Simulation summary

crystal & space group & case & method & remark & result \\
\hline
electron-impact dissociative attachment of AsHF₂ gas forming AsHF and F⁻ & - & - & r²SCAN-D4//ωB97X-D3(BJ) & not checked against measurements & thermochemical threshold energy at 0 K 1.30 eV \\
polar orthorhombic (Pca21) ZrO2 with Sc on 6.25% of the cation sites and compensating vacancies on 1.56% of the O sites & - & (111) film at -2% biaxial strain, one quasi-random Zr30Sc2O63 cell, uniform polarization reversal with oxygen crossing the cation planes, through Pbcm & r²SCAN+rVV10 & - & mean travel of the anions relative to the cations 0.686 Å; effective charge of an anion over its travel -2.00 e \\
amorphous In-Ga-Zn oxide (In:Ga:Zn = 5:1:6) & - & Zn atom (bonded to 4 O; 2.59 Å from the defect) at interstitial H (charge -1; as a hydroxyl; nearest metals Zn at 2.1 Å, In at 2.4 Å, Zn at 2.5 Å, Zn at 2.6 Å and Zn at 2.9 Å) & r2SCAN meta-GGA & not checked against measurements; a learned potential made the glass; the structure isn't a minimum in HSE06; it may ionize in a larger cell; metals trap two of the electrons, and in HSE06 such forms are almost never as stable as charge +1; includes a lasting rearrangement of the glass; without the cell's charged background, about 0.2 eV higher per unit of positive charge; with the core hole its sign may differ & initial-state Zn 1s binding-energy shift (relative to its element's mean in the defect-free film) 0.13 eV; initial-state Zn 1s binding-energy shift (relative to the same atom without the defect) 0.25 eV \\
Al + Co system (two neutral atoms in free space) & - & head-on approach along the lowest potential curve found, at the stated c.m. energy & scalar-relativistic MP2 & not checked against measurements & distance of closest approach (at 100 eV) 0.874 Å; distance of closest approach (at 300 eV) 0.659 Å; distance of closest approach (at 1000 eV) 0.442 Å; distance of closest approach (at 3000 eV) 0.2927 Å \\
Ta & Im-3m, cubic & under uniaxial tension along [110], all other stress components relaxed & DFT (PBEsol) & the same calculation in r2SCAN missed its lab check; in r2SCAN an instability sets in before the peak & ideal tensile strength (first peak of the true stress) 36.0 GPa \\
amorphous In-Ga-Zn oxide (In:Ga:Zn = 2:1:3) & - & O atom (neighbours Ga at 1.86 Å (which has 4 O), Ga at 1.86 Å (4 O), In at 2.11 Å (4 O); 3.76 Å from the defect) at an O vacancy holding one H (charge 0; as H on metal; the missing O was bonded to 3 In and 1 Zn; nearest metals In at 2.0 Å, In at 2.1 Å, Zn at 2.4 Å, Zn at 3.2 Å and Zn at 3.2 Å) & HSE06 on r²SCAN geometries & not checked against measurements; a learned potential made the glass; it may ionize in a larger cell; this form is never the stable one in HSE06 & isotropic ¹⁷O hyperfine coupling -83.0 MHz; principal ¹⁷O hyperfine value (smallest in size) -73.0 MHz; principal ¹⁷O hyperfine value (middle in size) -73.0 MHz; principal ¹⁷O hyperfine value (largest in size) -102 MHz \\
step N₂H₄* + Cl* → NH₂NH* + HCl* on Rh(111) with a preadsorbed Cl coverage of 4.0 nm⁻² & - & surface cell area 1.01 nm² & harmonic transition-state theory on rev-vdW-DF2 & this method missed its lab check on clean surfaces' barriers; an adsorbed state may be short-lived & log10 of the backward rate constant in s⁻¹ (300 °C, per site at unit coverages) 11.0 \\
aqueous cleavage of the In-O bond of In(OH)2(H2O)-OIn(OH)2(H2O) (a cluster model of In2O3) by oxalic acid & - & plus 3 explicit H2O, etchant conc. 1 M, route beginning with attachment of the incoming group to the metal & B3LYP-D4/C-PCM & this method missed its lab check; rough, as its top isn't a saddle; the metal has fewer neighbors than in many solids, so may react far more easily than its film; the metal may hold too few waters; ωB97M-V's barriers on metals are below measured ones; forms with a further bridge, which can be much lower, were left out & Gibbs energy rise at 25 °C (between the two points that set ωB97M-V's barrier) 56.7 kJ/mol \\
Ta3Be2 & P4/mbm & r2SCAN structure & HSE06 + Boltzmann transport with a constant mean free path & not checked against measurements & transverse orbital magnetoresistance Δρ/ρ (averaged over three axes, with field times mean free path at 100 T nm) 0.75 %; transverse orbital magnetoresistance Δρ/ρ (averaged over three axes, with field times mean free path at 1000 T nm) 25 %; longitudinal orbital magnetoresistance Δρ/ρ (averaged over three axes, with field times mean free path at 100 T nm) 0.28 %; longitudinal orbital magnetoresistance Δρ/ρ (averaged over three axes, with field times mean free path at 1000 T nm) 7.3 % \\
gas-phase reaction ScCl2(OiPr) → ScCl2 + OiPr & - & - & PBE0-D3(BJ) & - & Sc-O distance to the leaving ligand in the reactant 1.815 Å; total Wiberg-Mayer bond order to the leaving ligand 1.08; relaxed force constant of the bond that breaks 413 N/m; Bader charge on the leaving ligand in the reactant -0.60 e; electronic dissociation energy to unrelaxed fragments 496 kJ/mol \\
EDA-assisted Si–Si hydrolysis step in aqueous silicon etching (cluster model SiH(SiH₃)₂-SiH₃) & - & 3 additional explicit H₂O, etchant at 1 mol L⁻¹, associative reaction path & PBE0-D3(BJ)/SMD//B3LYP-D4 & this method missed its lab check; the change with temperature is unreliable & log10 of the Eyring rate per bond in s⁻¹ (80 °C, 1 mol/L of etchant) 0.7 \\
insertion PtCl₂(CO)₂(g) + SiF₂(g) → Pt(SiClF₂)Cl(CO)₂(g) & - & - & transition-state theory with Eckart tunneling on ωB97M-V//ωB97X-D3(BJ) & this method missed its lab check on rates; a lower saddle may exist; overstated, as the saddle lies below the reactants; may be far slower at low pressure & log10 of the reaction probability per collision (100 °C, high-pressure limit) -4.7; log10 of the reaction probability per collision (200 °C, high-pressure limit) -4.8; log10 of the reaction probability per collision (300 °C, high-pressure limit) -4.9; log10 of the reaction probability per collision (400 °C, high-pressure limit) -4.9 \\
ScCu₄In & F-43m, cubic & r²SCAN geometry & HSE06 hybrid DFT & - & product ρλ of resistivity and mean free path (constant mean free path) 149 ×10⁻¹⁶ Ω m² \\
monoclinic (P21/c) HfO2 with La on 6.25% of the cation sites and Mo on 3.12% of the cation sites & - & stress-free, one quasi-random Hf29La2MoO64 cell & DFT-LDA & - & mean static permittivity (at fixed strain) 19.0; lowest principal static permittivity (at fixed strain) 15.2; middle principal static permittivity (at fixed strain) 19.8; highest principal static permittivity (at fixed strain) 22.0 \\
bare β-Ga2O3(010) & - & Si atom (in C3H9Si; bonded to 3 C, and to O of the surface) of the adsorbed product of the step SiMe3(NMe2) → SiMe3* + NMe2*, coverage 0.73 per nm² & HSE06 ΔSCF on r²SCAN+rVV10 geometries & its lab check passed, but had no case like this; the surface is metastable, as it has a lower form; the product may have lower forms & core-level Si 2p3/2 binding energy (from the vacuum level of the adsorbate-free surface, calibrated to one measured line) 106.96 eV \\
clean (110) facet of W & - & trichloro(cyclopentadienyl)hafnium adsorbed on a full inhibitor layer of bis(dimethylamino)dimethylsilane (bound by SiMe2(NMe2)2 → SiC4H12N* + C2H6N*; 1.3 per nm²), less one molecule per cell,, 1.48 nm² supercell & rev-vdW-DF2//r²SCAN+rVV10 & not checked against measurements; the inhibitors move aside, over an unknown barrier & molecular adsorption energy (negative if bound) -2.00 eV \\
clean Si₀.₅Ge₀.₅(100) with the p(2×2) buckled-dimer reconstruction & - & recoil ejection of Si from the surface, kick along the outward normal to the Si atom, which has 2 Si-Ge and 1 Si-Si bonds to the surface and lies 0.90 Å below the highest atom, 1.22 nm² cell at 0 K & r²SCAN+rVV10 on r²SCAN geometries & not checked against measurements & frozen-atom removal energy (to take neutral Si far away with every atom frozen) 6.22 eV \\
elementary step CHOH* → CH* + OH* on Ni-terminated δ-phase Ni₂Si(100) (b < a < c setting) & - & - & harmonic transition-state theory on RPBE//rev-vdW-DF2 & - & log10 of the forward rate constant in s⁻¹ (200 °C) 3.0; log10 of the forward rate constant in s⁻¹ (300 °C) 4.8; log10 of the forward rate constant in s⁻¹ (400 °C) 6.0; log10 of the backward rate constant in s⁻¹ (300 °C, per site at unit coverages) 0.6 \\
amorphous SiO2 with 4.1 OH per nm² & - & etch step (*O)2Si(OH)2 + H2O(g) → (*O)Si(OH)3 + *OH (H2O breaking the Si-O back bond, with a neighbouring group of the surface as the proton's relay), at a site where one Si atom starts bonded to O at 1.60, O at 1.63, O at 1.64, O at 1.64 Å, 1.45 nm² cell & r²SCAN+rVV10 & one patch of a glass that a learned potential made; one site of one small amorphous model; the surface is metastable, as it has a lower form & zero-point correction to the activation barrier (from the adsorbed state) -0.10 eV; zero-point correction to the transition-state energy (relative to the separated reactants) 0.00 eV; zero-point correction to the adsorption energy before reaction 0.1 eV; zero-point correction to the reaction energy (from the separated reactants to the product) 0.07 eV \\
B-Ta₂O₅ & - & Cu_Ta center & HSE06 hybrid DFT & less sure for a partly filled d or f shell; the host's gap is unsure; this method missed its lab check & transition level above valence band (-2/-3) 1.82 eV; transition level below conduction band (-2/-3) 2.94 eV \\
Ag & Fm-3m, cubic & jump of one solute Co atom into a neighboring Ag vacancy, hop length 2.9 Å, hop vector (0, 0.5, 0.5) in units of the lattice vectors a, b, c & DFT (PBEsol) & not checked against measurements & energy barrier 0.77 eV \\
CuAu-ordered Ga₀.₅Al₀.₅As & - & B_Ga center, ordered phase of the alloy & DD-RSH-CAM & - & distance from the B atom to its nearest neighbour, As (charge 0) 2.16 Å; displacement of the B atom from the lattice site (charge 0) 0.01 Å \\
clean (0001) facet of Ru & - & reaction HfI4 → HfI3* + I* at a full inhibitor layer of pyridine (bound by pyridine → pyridine*; 2.5 per nm²), less one molecule per cell,, 1.57 nm² slab cell, gas phase at 10 Pa & transition-state theory on r²SCAN+rVV10 & not checked against measurements; other bonds change too; the inhibitors move aside, over an unknown barrier; the product can fall back, so it assumes a further step that takes 1 s; with estimated vibrations & log10 of the net rate per site in s⁻¹, ignoring competing reactions (150 °C) -0.7; log10 of the net rate per site in s⁻¹, ignoring competing reactions (250 °C) -0.4; log10 of the net rate per site in s⁻¹, ignoring competing reactions (350 °C) -0.3 \\
atomic fluorine adsorbed on molybdenum (321) with fluorine preadsorbed at 10.8 atoms/nm² & - & surface cell area 1.11 nm² & rev-vdW-DF2 & - & net Bader charge on the adsorbate -0.65 e; work function change on adsorption 0.23 eV; highest harmonic wavenumber of the adsorbate 432 cm-1 \\
CuAl₂ & I4/mcm, tetragonal & free-standing 0.65 nm diameter [001] nanowire, wire stoichiometry Al₇Cu₄, 11 atoms in the 1D unit cell & PBEsol on rescaled r²SCAN geometries & partly reconstructed from the ideal cut & density of states at the Fermi level 0.401 states/(eV atom) \\
Pca2_1 HfO₂ (011) slab in vacuum (8 cation layers) & - & polar c axis, 1 O²⁻ moved from the negative face to the positive face per 1×2 surface supercell of 74 Å² & r²SCAN+rVV10 & not checked against measurements & surface energy (mean of both faces) 2.0 J/m²; energy relative to the bulk monoclinic (P21/c) phase 619.6 meV per cation; energy of the crystal that it was cut from relative to the bulk monoclinic (P21/c) phase 44.8 meV per cation; vacuum level at the polarization's positive face minus that at its negative face -0.23 eV \\
a free-standing (111) film of 8 cation layers cut from polar orthorhombic (Pca21) ZrO2 & - & polar axis c, with 1 × (F⁻ added on the positive face and O replaced by F on the negative face) per 46 Å² cell & r²SCAN+rVV10 & not checked against measurements; the k-mesh can miss a band edge & electron affinity (from the bulk band edge, polarization's positive face) 3.03 eV; electron affinity (from the bulk band edge, polarization's negative face) 2.73 eV \\
a-InGaZnO₄ obtained at a quenching rate of 270 K ps⁻¹ & - & O atom (bonded to 2 In and 1 Zn; 3.66 Å from the defect) at an O vacancy holding one H (charge -1; as H on metal; the missing O was bonded to 2 In and 1 Ga; nearest metals Zn at 1.5 Å, In at 1.9 Å, Zn at 2.1 Å, Zn at 2.6 Å and Ga at 3.0 Å) & r2SCAN meta-GGA & not checked against measurements; a learned potential made the glass; metals trap two of the electrons, and in HSE06 such forms are almost never as stable as charge +1; includes a lasting rearrangement of the glass; without the cell's charged background, about 0.2 eV higher per unit of positive charge; with the core hole its sign may differ & initial-state O 1s binding-energy shift (relative to its element's mean in the defect-free film) -0.04 eV; initial-state O 1s binding-energy shift (relative to the same atom without the defect) -0.02 eV \\
otherwise clean Si(001)-(2×1) with one subsurface Sn atom directly below the reaction site & - & reaction Cl* + H* → HCl(g) (recombinative desorption) at neighbouring atoms of two dimers in one row (Si-Cl and Si-H), 2.36 nm² surface cell & r²SCAN+rVV10 & not checked against measurements & reaction energy (to the separated products) 2.65 eV \\
Li + O system (two neutral atoms in free space) & - & sign convention: + for a positive O end, state: lowest found & scalar-relativistic r²SCAN & - & dipole moment (0.05 Å apart) 0.34 D; dipole moment (0.07 Å apart) 0.83 D; dipole moment (0.1 Å apart) 2.07 D; dipole moment (0.125 Å apart) 3.30 D; dipole moment (0.15 Å apart) 4.10 D; dipole moment (0.2 Å apart) 4.22 D \\
O vacancy near the interface of HfO₂ on SiO₂ on Si(110) & - & Hf-coordinated site (CN = 3) in a-HfO₂, d = 0.9 Å from interface 2, the first SiO₂/HfO₂ junction & HSE06 hybrid DFT & one site in one model & net spin moment (charge state 0) 0.00 μB; shortest distance across the vacancy, Hf-Hf (charge state 0) 3.31 Å \\
TiSi₂ & Cmcm, orthorhombic & Tiᵢ center, most favourable hollow-site position identified, excluding dumbbell configurations & r²SCAN + dilute-defect thermodynamics & not checked against measurements & effective (Arrhenius) formation energy at 300 °C (stoichiometric crystal) 5.91 eV; effective (Arrhenius) formation energy at 300 °C (0.2 at.% excess Si) 6.81 eV; effective (Arrhenius) formation energy at 300 °C (0.2 at.% excess Ti) 4.23 eV \\